DFT results

We ran detailed balance with unit sticking on rev-vdW-DF2 on Mo(321) with adsorbed MoO2I (remark: this method missed its lab check on binding energies; some starts fell apart, so it may be short-lived) and found that its log10 of the desorption rate constant in s⁻¹ (200 °C) is -53.8, its log10 of the desorption rate constant in s⁻¹ (300 °C) is -41.1 and its log10 of the desorption rate constant in s⁻¹ (400 °C) is -32.2.
When the reaction Ta(NH2)I* → TaI* + NH2* on N-terminated ε-TaN(10-11) is calculated with RPBE//rev-vdW-DF2, the activation barrier from the adsorbed reactant is 0.68 eV.
We ran r²SCAN + Landauer transport on Sn substituting for Al at the Σ3 (112)[1-10] symmetric tilt grain boundary in CsCl-type RuAl (solute coverage 1.15 atoms/nm²) (remark: this method missed its lab check on pure metals' clean boundaries; may not be converged) and found that its specific resistance added to the clean boundary's is -0.017 fΩ m², its specific resistance is 0.638 fΩ m², its mean electron reflection probability is 46.5 % and its Landauer conductance per area is 0.7288 ×10¹⁵ S/m².
When an In atom (bonded to 5 O; 3.22 Å from the defect) at an O vacancy (charge 0; the missing O was bonded to 2 In and 1 Ga; nearest metals Ga at 1.8 Å, In at 2.1 Å, In at 2.6 Å, In at 3.1 Å and In at 3.2 Å) in amorphous In-Ga-Zn-O (In:Ga:Zn = 10:1:1) is calculated with LAK on r²SCAN geometries (remark: such values missed their lab check, which had only other elements; a learned potential made the glass; it may ionize in a larger cell), the quadrupole coupling C_Q of ¹¹⁵In is -298 MHz.
When an O atom (neighbours Ga at 1.86 Å (which has 5 O), In at 2.10 Å (5 O), In at 2.10 Å (5 O); 2.57 Å from the defect) at an O vacancy (charge 0; the missing O was bonded to 3 In and 1 Zn; nearest metals In at 1.4 Å, In at 2.0 Å, In at 2.7 Å, Zn at 2.7 Å and Ga at 3.1 Å) in amorphous InGaZnO4 quenched at 3 K/ps is calculated with LAK ΔSCF on r²SCAN geometries (remark: not checked against measurements; a learned potential made the glass; it may ionize in a larger cell), the core-level O 1s binding-energy shift (relative to its element's mean in the defect-free film) is -0.50 eV.
When polar orthorhombic (Pca21) HfO2 with Ce on 6.25% of the cation sites (clamped to the polar phase's (111) plane at +3% biaxial strain, in its own lowest orientation, one quasi-random Hf30Ce2O64 cell) is calculated with r²SCAN+rVV10, the effective coordination number of Ce is 6.6, the mean bond length of Ce is 2.274 Å, the effective coordination number of Hf is 6.5, the mean bond length of Hf is 2.143 Å, the effective coordination number of O is 3.3 and the mean bond length of O is 2.150 Å.
When As on Si's site in α-quartz SiO2 (P3221) (net spin 1 μB at charge 0 and 0 μB at charge -1) is calculated with DD-r²SCAN (remark: one charge is never the lowest (negative U); such values missed their lab check), the relaxation energy (charge 0, from the geometry of charge -1) is 1.72 eV, the Huang Rhys factor (charge 0, from the geometry of charge -1) is 44, the effective phonon energy (charge 0, along the 0/-1 configuration coordinate) is 34 meV, the relaxation energy (charge -1, from the geometry of charge 0) is 2.02 eV, the Huang Rhys factor (charge -1, from the geometry of charge 0) is 47 and the effective phonon energy (charge -1, along the 0/-1 configuration coordinate) is 38 meV.
We ran PBEsol on W on Al's site in Al (Fm-3m) (remark: this method missed its lab check) and found that its change in formation energy at a hydrostatic volume change of -1.5% is -38 meV, its change in formation energy at a hydrostatic volume change of +1.5% is 41 meV, its change in formation energy at -2% biaxial strain in the (111) plane is -62 meV, its change in formation energy at +2% biaxial strain in the (111) plane is 68 meV, its change in formation energy at -1% strain under uniaxial stress along [100] is -7 meV and its change in formation energy at +1% strain under uniaxial stress along [100] is 10 meV.